crystal, space group, theory, result
Ga2S2Te, I41md, TPSS, formation energy -0.6 eV/atom
AuKS₅, "Ibam, orthorhombic", PBEsol, calculated smallest direct gap 1.784 eV